DFT results

When oxygen vacancy (V_O) close to the interface between amorphous HfO2 and amorphous In2O3 (5.4 Å into the amorphous HfO2 from interface 1, total charge +1, reaction: H in the O vacancy → the vacancy + H on a nearby anion) is calculated with HSE06 + transition-state theory with a kT/h prefactor (remark: one path at one site in one model; an end point may not be fully relaxed; the products have a lower arrangement; not checked against measurements), the log10 k_−1 (k_−1 in s⁻¹, reverse step, ZPE-corrected) at 125 °C is 9.5 and the log10 k_−1 (k_−1 in s⁻¹, reverse step, ZPE-corrected) at 400 °C is 11.1. When an O vacancy near the SiO2/4H-SiC(11-20) interface (0.0 Å into the amorphous SiO2 from interface 1, total charge 0, reaction: Si-Si + H2 → Si-H + H-Si) is calculated with HISS + transition-state theory with a kT/h prefactor (remark: one path at one site in one model; may include a change elsewhere in the stack; not checked against measurements), the log10 k_−1 (k_−1 in s⁻¹, reverse step, ZPE-corrected) at 125 °C is -12.3 and the log10 k_−1 (k_−1 in s⁻¹, reverse step, ZPE-corrected) at 400 °C is -1.8. When a threefold-coordinated Si atom with one dangling bond and three O neighbours, near the interface between SiO2 and Si0.5Ge0.5(001) strained to the Si lattice (3.6 Å into the amorphous SiO2 from interface 2, total charge 0, reaction: Si• + H2O → Si-OH + H) is calculated with HSE06 + transition-state theory with a kT/h prefactor (remark: one path at one site in one model; an end point may not be fully relaxed; more than one step, with one saddle converged; the path dips below its end; not checked against measurements), the log10 k_−1 (k_−1 in s⁻¹, reverse step, ZPE-corrected) at 125 °C is 2.6 and the log10 k_−1 (k_−1 in s⁻¹, reverse step, ZPE-corrected) at 400 °C is 7.1. When a threefold-coordinated Si atom with one dangling bond and three O neighbours, near the interface between SiO2 and Si0.75Ge0.25(001) strained to the Si lattice (3.6 Å into the amorphous SiO2 from interface 2, total charge 0, reaction: Si-H + HF → Si-F + H2) is calculated with HISS + transition-state theory with a kT/h prefactor (remark: one path at one site in one model; the products have a lower arrangement; not checked against measurements), the log10 k_−1 (k_−1 in s⁻¹, reverse step, ZPE-corrected) at 125 °C is -22.8 and the log10 k_−1 (k_−1 in s⁻¹, reverse step, ZPE-corrected) at 400 °C is -8.0. When near-interface V_O, monoclinic HfO2(001) on amorphous SiO2 (2.2 Å into the amorphous SiO2 from interface 1, total charge 0, reaction: among the atoms of Si-Si + a free H atom, a step that breaks Si-Si and Si-O and forms Si-H) is calculated with LC-ωPBE + transition-state theory with a kT/h prefactor (remark: one path at one site in one model; a more direct path may be much lower; not checked against measurements), the log10 k_−1 (k_−1 in s⁻¹, reverse step, ZPE-corrected) at 125 °C is -0.6 and the log10 k_−1 (k_−1 in s⁻¹, reverse step, ZPE-corrected) at 400 °C is 5.1. We ran RPBE + transition-state theory with a kT/h prefactor on a Si dangling bond (backed by three N) near the interface of SiO2 on Si3N4 (2.0 Å into the amorphous Si3N4 from interface 1, total charge 0, reaction: Si-H → bare Si + H on a nearby anion) (remark: one path at one site in one model; the products have a lower arrangement; not checked against measurements) and found that its log10 k_−1 (k_−1 in s⁻¹, reverse step, ZPE-corrected) at 125 °C is -1.8 and its log10 k_−1 (k_−1 in s⁻¹, reverse step, ZPE-corrected) at 400 °C is 4.5. We ran r2SCAN+rVV10 + transition-state theory with a kT/h prefactor on a Si dangling bond (backed by three Si, a centre of the Pb family) near the interface of Si4O5N2/Si(001) (0.9 Å into the Si from interface 1, total charge 0, reaction: Si• + H2 → Si-H + H) (remark: one path at one site in one model; the released atom ends up bonded, not free; the same calculation in HSE06 missed its lab check) and found that its log10 k_−1 (k_−1 in s⁻¹, reverse step, ZPE-corrected) at 125 °C is 10.5 and its log10 k_−1 (k_−1 in s⁻¹, reverse step, ZPE-corrected) at 400 °C is 11.7. We ran HSE06 + transition-state theory with a kT/h prefactor on a Si dangling bond (backed by two Si and one O) near the interface of Al2O3 on Si(001) (0.6 Å into the Si from interface 1, the upper (001) face of Si against Al2O3, total charge 0, reaction: Si• + H2O → Si-OH + H) (remark: one path at one site in one model; the released atom ends up bonded, not free; an end point may not be fully relaxed; more than one step, with one saddle converged; not checked against measurements) and found that its log10 k_−1 (k_−1 in s⁻¹, reverse step, ZPE-corrected) at 125 °C is 4.5 and its log10 k_−1 (k_−1 in s⁻¹, reverse step, ZPE-corrected) at 400 °C is 8.2. We ran HISS + transition-state theory with a kT/h prefactor on an O vacancy near the interface of amorphous SiO2 on amorphous InGaZnO4 (1.6 Å into the amorphous SiO2 from interface 1, total charge +2, reaction: H in the O vacancy + H on a nearby anion → the vacancy + H2) (remark: one path at one site in one model; an end point may not be fully relaxed; may include a change elsewhere in the stack; more than one step, with one saddle converged; not checked against measurements) and found that its log10 k_−1 (k_−1 in s⁻¹, reverse step, ZPE-corrected) at 125 °C is 8.9 and its log10 k_−1 (k_−1 in s⁻¹, reverse step, ZPE-corrected) at 400 °C is 10.8. When a regular O atom near the interface of amorphous Al2O3 on amorphous InGaZnO4 (1.4 Å into the amorphous Al2O3 from interface 2, total charge +1, reaction: among the atoms of O-H, a step that breaks In-O, In-O, In-O, Zn-O, O-Al, O-H, Al-O and Al-O and forms In-O, In-O, In-O, O-Al, O-Al and O-H) is calculated with r2SCAN + transition-state theory with a kT/h prefactor (remark: one path at one site in one model; a more direct path may be much lower; may include a change elsewhere in the stack; an end point may not be fully relaxed; the products have a lower arrangement; not checked against measurements), the log10 k_−1 (k_−1 in s⁻¹, reverse step, ZPE-corrected) at 125 °C is 0.9 and the log10 k_−1 (k_−1 in s⁻¹, reverse step, ZPE-corrected) at 400 °C is 6.0. We ran r2SCAN+rVV10 + transition-state theory with a kT/h prefactor on an O vacancy near the interface of SiO2 on relaxed Si0.25Ge0.75(001) (0.1 Å into the Si0.25Ge0.75 from interface 1, total charge 0, reaction: Si-Si + H2 → Si-H + H-Si) (remark: one path at one site in one model; not checked against measurements) and found that its log10 k_−1 (k_−1 in s⁻¹, reverse step, ZPE-corrected) at 125 °C is -6.5 and its log10 k_−1 (k_−1 in s⁻¹, reverse step, ZPE-corrected) at 400 °C is 1.6. We ran r2SCAN+rVV10 + transition-state theory with a kT/h prefactor on regular Si-O bond near the a-ZrO2/a-SiO2 interface (1.4 Å into the amorphous SiO2 from interface 1, total charge 0, reaction: Si-O + H2 → Si-H + H-O) (remark: one path at one site in one model; the products have a lower arrangement; not checked against measurements) and found that its log10 k_−1 (k_−1 in s⁻¹, reverse step, ZPE-corrected) at 125 °C is 2.1 and its log10 k_−1 (k_−1 in s⁻¹, reverse step, ZPE-corrected) at 400 °C is 6.8. We ran HSE06 + transition-state theory with a kT/h prefactor on a Si•(Si₂Ge) dangling bond near the HfO2/SiO2/Si0.5Ge0.5(001) interface with the Si0.5Ge0.5 held to the Si in-plane lattice (0.6 Å into the Si0.5Ge0.5 from interface 4, the lower (001) face of Si0.5Ge0.5 against SiO2, total charge 0, reaction: Si• + H2 → Si-H + H) (remark: one path at one site in one model; the released atom ends up bonded, not free; more than one step, with one saddle converged; the products have a lower arrangement; this method missed its lab check) and found that its log10 k_−1 (k_−1 in s⁻¹, reverse step, ZPE-corrected) at 125 °C is 5.0 and its log10 k_−1 (k_−1 in s⁻¹, reverse step, ZPE-corrected) at 400 °C is 8.5. We ran RPBE + transition-state theory with a kT/h prefactor on a gallium dangling bond back-bonded to three nitrogen atoms near the interface of Al2O3 with the (0001) surface of Al0.25Ga0.75N (0.9 Å into the Al0.25Ga0.75N from interface 1, the Ga face, (0001), of Al0.25Ga0.75N against Al2O3, total charge 0, reaction: Ga• + HF → Ga-F + H) (remark: one path at one site in one model; the released atom ends up bonded, not free; not checked against measurements) and found that its log10 k_−1 (k_−1 in s⁻¹, reverse step, ZPE-corrected) at 125 °C is 8.0 and its log10 k_−1 (k_−1 in s⁻¹, reverse step, ZPE-corrected) at 400 °C is 10.2. We ran r2SCAN + transition-state theory with a kT/h prefactor on oxygen vacancy (V_O) close to the interface between amorphous La2O3 and amorphous SiO2 (1.8 Å into the amorphous La2O3 from interface 1, total charge 0, reaction: the O vacancy + H2 → 2 H on its cations) (remark: one path at one site in one model; the products have a lower arrangement; a lower spin state wasn't relaxed; not checked against measurements) and found that its log10 k_−1 (k_−1 in s⁻¹, reverse step, ZPE-corrected) at 125 °C is -19.6 and its log10 k_−1 (k_−1 in s⁻¹, reverse step, ZPE-corrected) at 400 °C is -6.1. We ran RPBE + transition-state theory with a kT/h prefactor on dangling bond on a silicon atom with two Si and one O nearest neighbors, in the vicinity of the HfO2/Si(001) interface (0.6 Å into the Si from interface 2, the lower (001) face of Si against HfO2, total charge 0, reaction: Si• + NH3 → Si-NH2 + H) (remark: one path at one site in one model; the bonds that change differ from those named; the released atom ends up bonded, not free; not checked against measurements) and found that its log10 k_−1 (k_−1 in s⁻¹, reverse step, ZPE-corrected) at 125 °C is 9.3 and its log10 k_−1 (k_−1 in s⁻¹, reverse step, ZPE-corrected) at 400 °C is 11.0.